{"formula": "monoclinic Pd4Ge", "sg": "#10", "xc": "r2SCAN", "DOS near EF (about ±0.4 eV) [states/eV per atom]": 0.451}
{"formula": "Nb6PdAu", "sg": "Pm-3", "xc": "HSE03", "DOS near EF (about ±0.4 eV) [states/eV per atom]": 0.951}
{"formula": "orthorhombic Ir2CoScB2", "sg": "#66", "case": "+1% isotropic strain within the (010) plane", "xc": "BLYP", "DOS near EF (about ±0.4 eV) [states/eV per atom]": 0.472}
{"formula": "orthorhombic AlCu", "sg": "#51", "xc": "LDA", "DOS near EF (about ±0.4 eV) [states/eV per atom]": 0.213, "maximum zone-centre vibrational frequency of the computational cell [1/cm]": 335.9}